Simulation summary

## elemental silicon-I, Cd at a substitutional site, net charge -1, electron spin 1/2, roughly Cs local symmetry
r2SCAN on HSE06 geometries results
remark: sensitive to the k-mesh
combined contribution of all cadmium atoms to the net spin magnetisation: 0.11 electrons
combined contribution of all silicon atoms to the net spin magnetisation: 0.89 electrons